According to optB86b-vdW on r2SCAN geometries, the point defect K_Mo in hexagonal molybdenum monophosphide (P-6m2) (remark: not checked against measurements) has a heat of solution of potassium (references: bulk K and bulk Mo) of 5.00 eV.

At the r2SCAN+rVV10 level, the band of the umbrella of GeH3 bonded to Ge (one mode per cell) at the reacting site after the step GeH4(g) → GeH3* + H* (at two bonded surface atoms (bare Ge and bare Ge)) on otherwise H-saturated Si(110) surface (1.3 nm² supercell) (remark: the product may have lower forms) shows a band position (harmonic approximation) of 780 cm-1 and a vibrational wavenumber in the harmonic approximation with hydrogen exchanged for deuterium of 559 cm-1.